Calculated properties

electron-impact dissociative attachment of C<sub>6</sub>F<sub>6</sub> gas forming C<sub>6</sub>F<sub>5</sub> and F⁻, parent molecule: hexafluorobenzene by ωB97M-V//ωB97X-D3(BJ) (remark: not checked against measurements) -> 0 K thermochemical limit for the reaction 1.97 eV
gas-phase electron-impact dissociative ionization FeO(OH) + e⁻ → OH⁺ + FeO + 2e⁻ by CCSD(T)//ωB97X-D3(BJ) (remark: not checked against measurements; some of this molecule's thresholds have a large triples correction; a ground state's spin is unsure) -> 0 K thermochemical limit for the reaction 17.04 eV